DFT results

[DFT-r2SCAN] BaMgTl2Cl6 (space group R-3), in the SrMgTl2Cl6 lattice: mean distance to the nearest neighbour = 2.647 Å, mean distance from the Ba site to its 6 nearest neighbours = 2.970 Å
[r²SCAN+D3(BJ)] Ag4Br2I3Cl3 (space group Cm): density of states within about 0.4 eV of the Fermi level = 0.599 states/eV per atom, highest zone-centre vibration of the computed cell = 239.6 cm⁻¹, energy of mixing from Ag2BrCl3 and Ag2BrI3 in the Pm structure = -4.824 meV/atom